Calculated properties

Crystal	Symmetry	Functional	Result
LaScCo2C2 (lanthanum scandium cobalt carbide)	P2_1, #4	PBEsol	calculated density 6.86 g/cm³; DOS at the Fermi level 0.52 per eV per atom
intermetallic Ru2Cu3	C2/m, #12	r2SCAN	calculated density 10.61 g/cm³; formation energy with respect to competing phases 32 meV atom⁻¹; cohesive energy E_c 4.82 eV per atom; DOS at the Fermi level 0.51 per eV per atom